When a (111)-oriented Sr2Ca6Ir surface in Fm-3m, cubic (t_film = 13.0 Å) is calculated with HSE06 hybrid DFT, the calculated E_g is 0.00 eV.

When GaAl4N5 in Immm, orthorhombic is calculated with HISS, the calculated E_g is 5.36 eV.

When a (11-20)-oriented InGeGaTe3 surface in P3m1, trigonal (t_film = 8.4 Å) is calculated with HSE06 hybrid DFT, the calculated E_g is 0.00 eV.

We ran r²SCAN+rVV10 on Ca2PtO4 in Pbam and found that its calculated E_g is 1.31 eV.

When a (100)-oriented SrGaN surface in P4/nmm, tetragonal (t_film = 7.5 Å) is calculated with HSEsol, the calculated E_g is 0.00 eV.

When a (110)-oriented MoCu4 surface in I4/mmm, tetragonal (t_film = 5.4 Å) is calculated with DFT (PBEsol), the calculated E_g is 0.00 eV.

We ran DFT (PBEsol) on a slab model of the (110) surface of La5AgZn4 (around 8 angstroms thick, outermost silver swapped out for copper) and found that its calculated E_g is 0.00 eV.

When a (010)-oriented Cu2SnTe3 surface in Imm2, orthorhombic (t_film = 19.3 Å) is calculated with HSE06 hybrid DFT (remark: doubtful), the calculated E_g is 0.24 eV.

We ran HSE06 hybrid DFT on a (100)-oriented ZrIrSi surface in Pnma, orthorhombic (t_film = 13.0 Å) and found that its calculated E_g is 0.00 eV. In the lab, bulk ZrIrSi (C37 (Co2Si type), Pnma) shows a band gap of 0 eV (a metal, no gap).

When Al2SnTe in I-42d, tetragonal is calculated with DD-r²SCANH, the calculated E_g is 1.68 eV.

We ran HSE06 hybrid DFT on TiTa2Te4 in C2/m and found that its calculated E_g is 0.00 eV.

We ran DFT-LDA on a (110)-oriented ScZrN2 surface in P4/mmm, tetragonal (t_film = 9.0 Å) and found that its calculated E_g is 0.00 eV.

We ran HSE06 hybrid DFT on a (110) film of Cs2NaScH6 (about 9 Å thick, with Br for the outermost H) and found that its calculated E_g is 2.32 eV.

We ran PBE0 on KAu2AsSe4 in I222, orthorhombic and found that its calculated E_g is 1.93 eV.

We ran DFT-LDA on a slab model of the (0001) surface of Ir4Co (~11 Å thick ({111} of the parent cubic lattice), outermost Ir replaced by Ru) and found that its calculated E_g is 0.00 eV.

When Ba2HfNbO6 in Fm-3m, cubic is calculated with r2SCAN meta-GGA, the calculated E_g is 0.00 eV.